Computed values

ωB97X-D3(BJ) gives the gas-phase conversion of TiF4 to Ti(OOH)F3 via protonolysis by H2O2 with release of HF an activation entropy ΔS‡ at 298 K and 1 bar for the singlet pathway from isolated reactants of -160.1 J/(mol K) and a zero-point energy of the singlet transition state relative to the separated reactants of -1.1 kJ/mol. optB88-vdW//rev-vdW-DF2 gives the elementary step *RhCl(PF3)2 + *SiCl3 → *Rh(PF3)2 + *SiCl4 on the Si-terminated RhSi(011) surface (MnP structure, b < a < c) (remark: this method puts whole depositions too far uphill) a reaction energy with each species adsorbed separately of 0.76 eV. LAK on r2SCAN geometries predicts that a Ga atom (neighbours O at 1.89, 1.92 and 1.97 Å; H at 1.55 Å; nearest metal Ga at 3.12 Å; 1.55 Å from the defect) at interstitial H (charge -1; as H on metal; nearest metals Ga at 1.6 Å, Ga at 2.4 Å, Ga at 2.6 Å, Ga at 2.9 Å and Ga at 2.9 Å) in amorphous Ga2O3 (remark: such values missed their lab check; a learned potential made the glass; the structure isn't a minimum in HSE06; usually not the lowest form at this charge; the sign means little, as η is near 1) has a NQCC C_Q for Ga-71 of 17.0 MHz and a η (EFG) of 0.92. ωB97M-V//ωB97X-D3(BJ) gives gaseous SiClBr2I (name: dibromochloroiodosilane) an ionisation energy (vertical) of 9.97 eV and an adiabatic ionization energy of 9.71 eV. ωB97M-V/C-PCM//B3LYP-D4 predicts that the splitting by OH⁻ dissolved in water of the Si-Si bond between adjacent SiH2 units of the ring SiH2(SiH2)5 (a cluster standing in for amorphous silicon) (3 further explicit waters, etchant at 1 mol/L, associative path) (remark: this method missed its lab check) has a free energy of activation ΔG_act (25 °C, max. rise from reactants or any prior minimum) of 46.2 kJ/mol and a log10 of the reaction rate per bond in 1/s from the Eyring equation at 25 °C with 1 M etchant of 4.7. HSE06 (partly with r2SCAN force constants) + T-matrix and Boltzmann transport gives Mg_Zr in monoclinic ZrO2 (space group P2_1/c) (charge -2, no free-carrier scattering, 1e20 defects/cm³) (remark: the same calculation in r2SCAN missed its lab check on dopants that give free carriers; the host's anharmonic force constants fit less well than usual) a mean phonon-defect scattering rate at 1.5 THz (mass perturbation only) of 0.24 ns⁻¹, a mean phonon-defect scattering rate at 2 THz (mass perturbation only) of 0.72 ns⁻¹, a mean phonon-defect scattering rate at 3 THz (mass perturbation only) of 3.9 ns⁻¹, a mean phonon-defect scattering rate at 4 THz (mass perturbation only) of 13 ns⁻¹, a mean phonon-defect scattering rate at 6 THz (mass perturbation only) of 55 ns⁻¹ and a mean phonon-defect scattering rate at 8 THz (mass perturbation only) of 57 ns⁻¹. HSE06-D3(BJ)//r2SCAN+rVV10 predicts that the ligand transfer F* + Hacac → acac* + HF, which hands acac to a top Hf atom (originally bonded to 6 F) on amorphous HfF4 model (1.39 nm² cell) (remark: not checked against measurements; one site of one small amorphous model) has an initial-state adsorption energy E_ads (negative values indicate binding) of -1.69 eV, an energy of reaction between the separated reactants and the separated products of -0.82 eV, an energy of the adsorbed product state with respect to the separated reactants of -1.03 eV, a desorption energy (E_des) of the gas-phase product of 0.21 eV and an overall reaction energy for the lowest-energy surface structure found, separated reactants to separated products of -0.99 eV. r2SCAN+rVV10 predicts that the etch step *Al + *F → AlF(g) (the Al is an adatom, and takes F from the terrace) on F-covered NiAl(110) (1.1 F/nm² on the terrace) (0.92 nm² cell) has an Al-F separation at the saddle point (bond formed in the reaction) of 2.57 angstrom, a r(Al-F) at the TS, bond broken of 1.74 angstrom and an ω_imag at the TS, lower bound on its absolute value of 126 cm-1.